Simulation summary

When the etch step (*O)3Si(OH) + H2O(g) → (*O)2Si(OH)2 + *OH (H2O breaking the Si-O back bond) on amorphous SiO₂ terminated with free OH groups at 1.4 per nm² (at the Si atom initially coordinated to four O atoms at 1.62, 1.64, 1.64 and 1.66 Å, breaking the 1.66 Å bond, 1.45 nm² supercell) is calculated with rev-vdW-DF2//r2SCAN+rVV10 (remark: r2SCAN+rVV10 missed its lab check on barriers; a higher saddle may lie on the way; one patch of a glass that a learned potential made; one site of one small amorphous model; other bonds change too; the surface is metastable, as it has a lower form), the E_a (from the adsorbed state) is 1.05 eV, the transition-state energy relative to the separated reactants is 0.05 eV, the activation energy of the reverse reaction is 1.75 eV and the E_a,overall (largest value of later-state energy minus earlier-state energy) is 1.05 eV.